Calculated properties

[DFT (PBEsol)] YGaN2 [P4/mmm]: energy of formation = -0.75 eV/atom
[DFT (PBE)] orthorhombic C₄NbW₃ [Imm2], -1.5% biaxial strain in the (100) plane: lattice constant a = 2.979 Å, lattice constant b = 11.26 Å, lattice constant c = 5.045 Å, density = 13.59 g/cm³, mean distance to the nearest neighbour = 2.184 Å, shortest distance from C to its first shell of neighbours = 2.162 Å
[r2SCAN meta-GGA] rhombohedral GaInS₃ [R3c], +3% biaxial strain in the (0001) plane: lowest optical phonon at the zone centre (negative if imaginary) = 57.75 cm⁻¹
[DFT (PBE)] orthorhombic As₃GaIn₂ [C222₁]: density = 5.264 g/cm³, mean distance to the nearest neighbour = 2.563 Å, lattice constant a = 6.057 Å, lattice constant b = 18.09 Å, lattice constant c = 6.037 Å, mean distance from the As site to its 4 nearest neighbours = 2.618 Å